Calculated properties

Q: What does PBEsol+DMFT give for TiCoPtCu (F-43m)?
A: The largest long-lived d-shell local moment in the paramagnetic state is 0.268 μ_B, the max. instantaneous d moment is 1.578 μ_B and the m*/m_band is 1.407.